| Formula | Symmetry | Method | Remark | Energy of mixing from GeSi2N4 and HfSi2N4 in the P21/m structure [meV/atom] |
|---|---|---|---|---|
| HfGeSi₄N₈ | Pm | PBE | doubtful: it includes the strain energy of another functional's geometry | 30.90 |